Sn2Si3Ge3 (space group Pm, #6) / r2SCAN / shortest distance from Ge to its first shell of neighbours 2.385 Å / longest distance from Ge to its first shell of neighbours 2.651 Å
thortveitite-type scandium pyrogermanate / HSE06 / shortest distance from Ge to its first shell of neighbours 1.721 Å / longest distance from Ge to its first shell of neighbours 1.759 Å
Si4Ge3Sn (space group Cm, #8) / PBEsol / shortest distance from Ge to its first shell of neighbours 2.365 Å / longest distance from Ge to its first shell of neighbours 2.597 Å
Na2PbGeSe4 (space group Cm, #8) / HSE06 / shortest distance from Ge to its first shell of neighbours 2.352 Å / longest distance from Ge to its first shell of neighbours 2.397 Å